- As₂CaCePd₂ (#51): DFT-r2SCAN (remark: doubtful: it includes the strain energy of another functional's geometry) configurational energy (P3̄m1 ordering taken as zero) -1.481 meV/atom